First-principles data

Compound, Space group, Case, Functional, Remark, Result
corundum-type V2O3, R-3c, +0.5% biaxial strain in the (11-20) plane, DFT (PBEsol), doubtful, ΔE vs. the undeformed cell 0.532 meV per atom; average of the two in-plane principal stresses (tension taken as positive) 2.082 GPa
Mg6Te5Se, "C2/m, #12", -, HSE06 hybrid DFT, -, unit cell dimension a 7.176 Å; lattice parameter b 12.43 Å; c 7.168 Å; calculated density 4.754 g/cm³; average nearest-neighbor distance 2.857 Å; conventional unit cell angle β 109.5 degrees
SrCd3Ga2, "P6/mmm, #191", -, DFT (PBEsol), -, ΔHf -0.20 eV/atom
Ac2CrAlO6, "P4/mmm, #123", -, mTASK, not the ground state, magnetic moment per atom 0.30 μB/atom
NaAgGa2S4, "I-42m, #121", -, MACE-MPA-0 (machine-learned potential), -, bulk modulus B 51 GPa
ZrFeS2, "Pmma, #51", -, r2SCAN meta-GGA, not the ground state, calculated density 5.263 g/cm³; average nearest-neighbor distance 2.526 Å; unit cell dimension a 6.361 Å; lattice parameter b 3.505 Å; c 5.977 Å; mean distance between the iron site and the 6 closest atoms 2.522 Å
In2Ga4TeS3Se2, Cm, +3% shear strain between [010] and [001], PET-OMAD-S+D3(BJ) (machine-learned potential), -, ΔE vs. the undeformed cell 0.594 meV per atom; shear stress τ 0.257 GPa
ordered Hf0.5Zr0.5NbGa, "P4/nmm, #129", -, MS2, doubtful: it includes the strain energy of another functional's geometry, relative energy vs. P4/mmm ordering -0.306 meV per atom
HfZr2NbO8, "I4/mmm, #139", -, DFT-LDA, "doubtful: a missing or small moment may come from starting with too little spin, or none", electronic DOS in a window of about ±0.4 eV centered on the Fermi energy 0.393 states/eV per atom
Ge5Se2I6, "C2/m, #12", -, HSE06 hybrid DFT, -, calculated Eg (direct) 1.932 eV
Ti8Si2C3N, "Cm, #8", strained +1.5% in shear between [001] and [010], HSEsol, -, calculated bandgap energy 0.00 eV
ordered InAs0.375Sb0.625, "C222, #21", "under uniaxial strain of -2.4% in the [100] direction, other dimensions fixed", DFT (PBEsol), doubtful, ΔE vs. the undeformed cell 4.527 meV per atom